Computed values

| Formula | Symmetry | Functional | Phonon-limited resistivity at 300 K [μΩ cm] |
|---|---|---|---|
| Pt2Mo-type VNi$_2$ | #71 | r²SCAN | 14.0 |
| Pd$_3$Te$_2$ | #155 | r²SCAN | 18.0 |
| Ba2PdPtIn4 | Amm2 | r²SCAN | 31.0 |
| TiPdPtAu | #119 | PBEsol + SOC | 11.0 |
| TbCoSi$_2$ | #63 | r²SCAN | 25.0 |
| Sc3GeN | Cmcm | r²SCAN | 44.0 |
| MnIr$_5$ | #10 | GGA-PBEsol | 13.0 |
| CaHg$_2$ | #191 | r²SCAN | 24.0 |